Computed values

[DFT (PBEsol)] YAuAl in Pnma, #62, geometry optimized at the r²SCAN level, axis convention b < a < c: areal ballistic conductance for transport normal to the (001) plane = 0.319 ×10¹⁵ S/m², areal ballistic conductance for transport normal to the (100) plane = 0.332 ×10¹⁵ S/m², areal ballistic conductance for transport normal to the (010) plane = 0.550 ×10¹⁵ S/m², areal ballistic conductance for transport normal to the (110) plane = 0.493 ×10¹⁵ S/m², areal ballistic conductance for transport normal to the (101) plane = 0.332 ×10¹⁵ S/m², areal ballistic conductance for transport normal to the (011) plane = 0.514 ×10¹⁵ S/m²
[r²SCAN + SOC] HfOsGe in P6̄2m, #189, r2SCAN-optimized geometry: areal ballistic conductance for transport normal to the (0001) plane = 0.753 ×10¹⁵ S/m², areal ballistic conductance for transport normal to the (101̄0) plane = 0.221 ×10¹⁵ S/m², areal ballistic conductance for transport normal to the (112̄0) plane = 0.220 ×10¹⁵ S/m², areal ballistic conductance for transport normal to the (101̄1) plane = 0.655 ×10¹⁵ S/m²
[RPBE] Ni5Al3 in Cmmm, with the a axis shorter than b (remark: not checked against measurements): areal ballistic conductance for transport normal to the (111) plane = 0.602 ×10¹⁵ S/m², ballistic conductance per area, mean over all planes = 0.580 ×10¹⁵ S/m²
[DFT (PBEsol)] MoSi2-type Hf₂Cu, r2SCAN-optimized geometry: areal ballistic conductance for transport normal to the (001) plane = 0.353 ×10¹⁵ S/m², areal ballistic conductance for transport normal to the (100) plane = 0.471 ×10¹⁵ S/m², areal ballistic conductance for transport normal to the (110) plane = 0.459 ×10¹⁵ S/m², areal ballistic conductance for transport normal to the (101) plane = 0.462 ×10¹⁵ S/m², areal ballistic conductance for transport normal to the (111) plane = 0.458 ×10¹⁵ S/m²